Computed values

r²SCAN predicts that Sc3ZrAl2Si4 (Amm2) has a density of 3.78 g/cm³, an energy above competing phases of 29 meV/atom, a cohesive energy of 5.09 eV/atom and a states at Fermi level of 0.41 per eV per atom.
optB86b-vdW gives antimony selenoiodide (Pnma) a density of 5.72 g/cm³ and an energy above competing phases of -38 meV/atom. Experiment gives it a density of 5.88 g/cm³ (298 K, X-ray).
GGA-PBE predicts that cubic indium(III) arsenide (F-43m) has a density of 5.32 g/cm³, an energy above competing phases of -203 meV/atom, a cohesive energy of 2.88 eV/atom and a states at Fermi level of 0.00 per eV per atom. Measurements on it find a density of 5.7 g/cm³ and a cohesive energy of 604 kJ/mol (298 K, from formation enthalpies).
r²SCAN gives Ba5In5Pb (P-6m2) a density of 6.04 g/cm³, an energy above competing phases of 32 meV/atom, a cohesive energy of 2.91 eV/atom and a states at Fermi level of 0.35 per eV per atom.